Calculated properties

We ran r²SCAN with HSE06's shift on amorphous germanium-selenium (30 at.% Ge and 70 at.% Se) (remark: a learned potential made the glass) and found that its refractive index at 1550 nm is 2.399.
We ran r²SCAN+rVV10 on amorphous Zn₀.₆₄Al₀.₃₁In₀.₀₅Ox (remark: a learned potential made the glass; this method failed its lab check; its conductivities tend to be low) and found that its Allen-Feldman thermal conductivity (100 K) is 0.414 W/(m K), its Allen-Feldman thermal conductivity (150 K) is 0.547 W/(m K), its Allen-Feldman thermal conductivity (200 K) is 0.637 W/(m K), its Allen-Feldman thermal conductivity (250 K) is 0.701 W/(m K), its Allen-Feldman thermal conductivity (400 K) is 0.801 W/(m K) and its Allen-Feldman thermal conductivity (500 K) is 0.833 W/(m K).
When amorphous tin indium gallium oxide (In/(Sn+In+Ga) = 0.19, Ga/(Sn+In+Ga) = 0.12) is calculated with r²SCAN+rVV10 (remark: a learned potential made the glass), the density is 6.53 g/cm³.
We ran r²SCAN+rVV10 on amorphous Zn₀.₄₆In₀.₂₆Hf₀.₁₅Ga₀.₁₃Ox (remark: a learned potential made the glass) and found that its mean Born charge (Ga) is 2.94 e, its mean Born charge (Hf) is 4.87 e, its mean Born charge (In) is 3.27 e, its mean Born charge (O) is -2.20 e and its mean Born charge (Zn) is 2.16 e.
When amorphous In91Zn9 oxide is calculated with r²SCAN+rVV10 (remark: a learned potential made the glass), the mean Born charge (In) is 3.25 e, the mean Born charge (O) is -2.17 e and the mean Born charge (Zn) is 2.14 e.
When amorphous Zn₀.₄₆In₀.₃₁Al₀.₂₃Ox is calculated with r²SCAN with HSE06's shift (remark: a learned potential made the glass), the refractive index at 633 nm is 1.971.
When amorphous Cu₀.₅₈Si₀.₂₈P₀.₁₄ is calculated with DFT-r2SCAN (remark: a learned potential made the glass), the Kubo-Greenwood resistivity at 300 K is 215 μΩ cm.
We ran r²SCAN+rVV10 on amorphous In₀.₆₆Hf₀.₂₈Zn₀.₀₆Ox (remark: a learned potential made the glass) and found that its harmonic heat capacity (100 K) is 0.150 J/(g K), its harmonic heat capacity (150 K) is 0.216 J/(g K), its harmonic heat capacity (200 K) is 0.267 J/(g K), its harmonic heat capacity (250 K) is 0.304 J/(g K), its harmonic heat capacity (300 K) is 0.330 J/(g K) and its harmonic heat capacity (400 K) is 0.362 J/(g K).